First-principles data

Within DFT-r2SCAN, CaLaZn2As2 [P-3m1] (remark: doubtful: the average over energy may be far from the value at the Fermi level itself, and can even change the other way) is found to have a near-Fermi-level density of states (DOS, window half-width ≈ 0.2 eV) of 0.497 states/eV per atom.
VCu5 [Cmmm] was studied in DFT-r2SCAN (remark: not the ground state), where its total magnetic moment per atom equals 0.4 μ_B/atom.
Within DFT (LDA), Lu2PbCl2 [R-3m] is found to have a near-Fermi-level density of states (DOS, window half-width ≈ 0.2 eV) of 0.207 states/eV per atom.
Ag2Al2STeSe2 [C2] was studied in DD-r2SCANH, where its calculated bandgap equals 2.7 eV.
Within HSE06+BSE, Ba2SrSeO6 [R-3] (at the lattice parameters of Ba2SrTeO6) is found to have a binding energy of the lowest zero-momentum exciton of 1.131 eV and a RI at 589 nm (incl. excitons) of 2.030.
Within DFT-PBEsol, Ge5Si2C [Cmm2] (remark: without LO-TO splitting) is found to have a highest-frequency Γ mode without LO–TO splitting of 585 cm^-1.
Within DFT-HSE06, Ag2InBS4 [I-4] ((001) plane strained biaxially by +2%) is found to have a calculated bandgap of 2.2 eV.
PoGa2S4 [I4/m] was studied in r2SCAN+D3(BJ), where its direction-averaged hole mass m_h (harmonic mean) equals 0.832 m₀.
Within HSEsol, Hf3C [Immm] (at the lattice parameters of Ti3C) is found to have a calculated bandgap of 0.0 eV.
RbMg4Sb3 [P4/mmm] was studied in WC, where its calculated direct band gap equals 0.985 eV.
Within HISS+SOC, HfCuSn [F-43m] is found to have a calculated bandgap of 0.0 eV.
Within OFR2, LiFeSn2O6 [R3] (remark: not the ground state) is found to have an enthalpy of formation of -1.6 eV atom⁻¹.
Within PET-OMat-S (machine-learned potential), HgZn2CdSSe3 [Cm] ((001) plane strained biaxially by +0.75%) is found to have a V/N of 26 Å^3/atom.
InGa3Al2Sb6 [P3m1] was studied in DFT-r2SCAN, where its V/N equals 30 Å^3/atom.
Within r2SCAN+D3(BJ)-ATM, cubic BaZrO3 [Pm-3m] (+4.5% shear strain between [110] and [001]) is found to have a lowest ω_opt(Γ) (< 0 if imaginary) of 88.35 cm^-1, an average electronic part of the relative permittivity of 4.492 and a mean long-wavelength refractive index of 2.119. In the lab, unstrained BaZrO3 (Pm-3m) shows an electronic permittivity of 4.
Rb2LiBi [Cmcm] was studied in DFT-r2SCAN, where its enthalpy of formation equals -0.5 eV atom⁻¹.
BaCd2S3 [Immm] was studied in DFT-HSE06, where its conduction-band effective mass equals 0.18 m₀.
YScInAl [P4mm] was studied in DFT-HSE06, where its near-Fermi-level density of states (DOS, window half-width ≈ 0.2 eV) equals 0.363 states/eV per atom, its avg. Fermi velocity v_F equals 4.746 10⁵ m/s, its shear modulus (VRH average) equals 31.95 GPa, its polycrystalline Young's modulus (Hill) equals 82.92 GPa, its elastic stiffness c11 equals 82.69 GPa and its elastic stiffness c12 equals 60.21 GPa.
Pb3MoO6 [R-3] was studied in DFT-r2SCAN, where its V/N equals 16 Å^3/atom.
LiCuAl2O4 [R-3m] (2/2 superlattice) was studied in DFT-HSE06, where its calculated bandgap equals 3.3 eV.
Ba2ErPO6 [Fm-3m] (+1.6% uniaxial strain parallel to [110]) was studied in PET-OMat-S (machine-learned potential), where its V/N equals 13 Å^3/atom.
Within DFT-HSE06, RbNaI2O6 [Pm] is found to have a calculated direct band gap of 4.133 eV.
Cd3HgSTe3 [Pm] (under an applied pressure of 3 GPa) was studied in r2SCANh, where its calculated direct band gap equals 1.150 eV.
MoIr3 [Pm-3m] was studied in MS-B86bl, where its near-Fermi-level density of states (DOS, window half-width ≈ 0.2 eV) equals 0.742 states/eV per atom and its avg. Fermi velocity v_F equals 4.838 10⁵ m/s.